Calculated properties

[DFT-PBEsol] Hf0.5Zr0.5O2 (polar orthorhombic Pca2₁) doped with Gd on 6.25% of the cation sublattice and charge-balanced by vacancies on 1.56% of O sites, (111) film, -1% biaxial strain, Hf15Zr15Gd2O63 SQS cell, single domain, axis 1 = long axis, axis 3 ∥ P (fluorite reference) (remark: not checked against measurements): stress-form piezoelectric constant (e33) = -1.50 C/m2, stress-form piezoelectric constant (e31) = -1.04 C/m2, stress-form piezoelectric constant (e32) = -1.52 C/m2, stress-form piezoelectric constant (e15) = -0.14 C/m2, stress-form piezoelectric constant (e24) = 0.73 C/m2
[DFT-r2SCAN] wurtzite AlN with Er on 33.3% of the cation sites, stress-free, one quasi-random Al32Er16N48 cell, single domain (remark: not checked against measurements): stress-form piezoelectric constant (e33) = 2.02 C/m2, stress-form piezoelectric constant (e31) = -0.74 C/m2, stress-form piezoelectric constant (e15) = -0.35 C/m2, clamped-film piezoelectric coefficient e31,f = -1.80 C/m2
[r2SCAN+rVV10] polar orthorhombic HfO2 (No. 29) with 3.12% of the anions replaced by N and 1.56% of the O sites vacant to balance charge, single-domain (111)-oriented film, 0% biaxial strain, Hf32O61N2 supercell, axis 1 along the long axis, axis 3 along the polarization referenced to fluorite (remark: not checked against measurements): stress-form piezoelectric constant (e33) = -1.13 C/m2, stress-form piezoelectric constant (e31) = -1.40 C/m2, stress-form piezoelectric constant (e32) = -1.30 C/m2, stress-form piezoelectric constant (e15) = -0.19 C/m2, stress-form piezoelectric constant (e24) = 0.60 C/m2
[r2SCAN+rVV10] polar orthorhombic (Pca21) HfO2 with Ca on 6.25% of the cation sites and compensating vacancies on 3.12% of the O sites, (111) film at +2% biaxial strain, one quasi-random Hf30Ca2O62 cell, single domain, axis 1 the long one and 3 along the polarization as counted from fluorite (remark: not checked against measurements): stress-form piezoelectric constant (e33) = -1.05 C/m2, stress-form piezoelectric constant (e31) = -1.66 C/m2, stress-form piezoelectric constant (e32) = -1.65 C/m2, stress-form piezoelectric constant (e15) = -0.19 C/m2, stress-form piezoelectric constant (e24) = 0.64 C/m2
[DFT-r2SCAN] polar Pca2₁ phase of HfO2 with 3.12 cat.% Ta and N on 1.56% of anion sites, zero stress, single Hf31TaO63N SQS, single domain, axis 1 ∥ long axis, axis 3 ∥ P (fluorite reference) (remark: not checked against measurements): stress-form piezoelectric constant (e33) = -1.25 C/m2, stress-form piezoelectric constant (e31) = -1.98 C/m2, stress-form piezoelectric constant (e32) = -1.52 C/m2, stress-form piezoelectric constant (e15) = -0.33 C/m2, stress-form piezoelectric constant (e24) = 0.66 C/m2
[r2SCAN+rVV10] polar orthorhombic (Pca21) HfO2 with Sc on 6.25% of the cation sites, compensating vacancies on 1.56% of the O sites and uncompensated vacancies on 3.12% of the O sites, stress-free, one quasi-random Hf30Sc2O61 cell, single domain, axis 1 the long one and 3 along the polarization as counted from fluorite (remark: not checked against measurements): stress-form piezoelectric constant (e33) = -1.51 C/m2, stress-form piezoelectric constant (e31) = -1.35 C/m2, stress-form piezoelectric constant (e32) = -1.32 C/m2, stress-form piezoelectric constant (e15) = -0.21 C/m2, stress-form piezoelectric constant (e24) = 0.58 C/m2
[r2SCAN+rVV10] wurtzite-type ZnO with beryllium substituted on 33.3% of the cation sites, cell and ions relaxed to zero stress, one Zn32Be16O48 SQS cell, single ferroelectric domain (remark: not checked against measurements): stress-form piezoelectric constant (e33) = 1.04 C/m2, stress-form piezoelectric constant (e31) = -0.55 C/m2, stress-form piezoelectric constant (e15) = -0.40 C/m2, clamped-film piezoelectric coefficient e31,f = -1.02 C/m2
[DFT (LDA)] polar orthorhombic HfO2 (space group Pca2₁), ε_biax = 0%, (101) film, monodomain, axes: 1 long, 3 along P (P = 0 in fluorite) (remark: not checked against measurements): stress-form piezoelectric constant (e33) = -1.47 C/m2, stress-form piezoelectric constant (e31) = -1.27 C/m2, stress-form piezoelectric constant (e32) = -1.36 C/m2, stress-form piezoelectric constant (e15) = -0.16 C/m2, stress-form piezoelectric constant (e24) = 0.71 C/m2